{"compound": "Gd2RhIrB4", "space_group": "P21/m", "system": "(101) face", "method": "r2SCAN+rVV10", "work function [eV]": 2.81}
{"compound": "WOs", "space_group": "Pmma", "system": "(011) face", "method": "DFT (r2SCAN)", "work function [eV]": 4.71}
{"compound": "Dy2IrAg", "space_group": "Fm-3m", "system": "(111) face", "method": "DFT (r2SCAN)", "work function [eV]": 3.17}
{"compound": "YCu2Si2", "space_group": "I4/mmm", "system": "(103) face", "method": "DFT (r2SCAN)", "work function [eV]": 4.18}
{"compound": "In5SbTe4", "space_group": "I4/mmm", "system": "(112) face", "method": "r2SCAN+rVV10", "work function [eV]": 4.49}
{"compound": "Ir2Sn3", "space_group": "P-3m1", "system": "(01-11) surface", "method": "DFT (r2SCAN)", "work function [eV]": 4.42}
{"compound": "Nb2PdTe6", "space_group": "C2/m", "system": "(001) face", "method": "DFT (r2SCAN)", "work function [eV]": 5.04}
{"compound": "PtGa", "space_group": "Pnma", "system": "(012) face", "method": "DFT (r2SCAN)", "work function [eV]": 4.49}
{"compound": "Mg2BiN", "space_group": "P63/mmc", "system": "(10-10) surface", "method": "DFT (r2SCAN)", "work function [eV]": 3.84}
{"compound": "SrAgAl4Si2", "space_group": "R-3m", "system": "(11-20) face", "method": "DFT (r2SCAN)", "work function [eV]": 3.80}
{"compound": "MgB2C", "space_group": "Cmcm", "system": "(001) face", "method": "DFT (r2SCAN)", "work function [eV]": 3.00}
{"compound": "MgIrIn", "space_group": "P42/mmc", "system": "(111) face", "method": "DFT (r2SCAN)", "work function [eV]": 4.10}
{"compound": "AgBi3", "space_group": "R-3m", "system": "(10-14) face", "method": "r2SCAN+rVV10", "work function [eV]": 4.17}
{"compound": "W5Mo", "space_group": "Cmmm", "system": "(021) surface", "method": "r2SCAN+rVV10", "work function [eV]": 4.50}
{"compound": "BiGeO4", "space_group": "I41/a", "system": "(110) face", "method": "r2SCAN+rVV10", "work function [eV]": 6.39}
{"compound": "Li2MgGa4", "space_group": "P63/mmc", "system": "(11-20) face", "method": "DFT (r2SCAN)", "work function [eV]": 4.08}
{"compound": "Re2BeB2", "space_group": "P4/mbm", "system": "(201) face", "method": "DFT (r2SCAN)", "work function [eV]": 5.25}
{"compound": "Ni2Cu4Ga6Al3", "space_group": "P4/mmm", "system": "(001) face, no spin", "method": "DFT (r2SCAN)", "work function [eV]": 4.73}
{"compound": "Cu3GeS4", "space_group": "I-42m", "system": "(104) face", "method": "r2SCAN+rVV10", "work function [eV]": 5.53}
{"compound": "BaInSbF", "space_group": "P4/nmm", "system": "(201) surface", "method": "r2SCAN+rVV10", "work function [eV]": 3.33}
{"compound": "BaCu3AuTe2", "space_group": "P4/nmm", "system": "(102) face", "method": "DFT-PBEsol", "work function [eV]": 3.97}
{"compound": "Heusler Ru2TaGa", "space_group": "Fm-3m", "system": "(100) face", "method": "DFT (r2SCAN)", "work function [eV]": 3.56}
{"compound": "NdBiTe", "space_group": "P4/nmm", "system": "(001) surface", "method": "r2SCAN+rVV10", "work function [eV]": 5.40}
{"compound": "ZrRhIn", "space_group": "P-62m", "system": "(10-10) face", "method": "DFT (r2SCAN)", "work function [eV]": 4.10}